First-principles data

## Ba2ZrPbO6 (barium zirconium lead oxide) [P4/mmm], [001] axis strained uniaxially by +3%
GGA-PBEsol results
energy relative to the unstrained cell: 8.841 meV/atom
uniaxial stress, positive in tension: 6.226 GPa